{"compound": "SiC", "space_group": "P63mc", "system": "6H polytype, in shear on (10-10) along [-12-10], other stresses relaxed", "method": "r²SCAN", "shear modulus (at small strain) [GPa]": 208}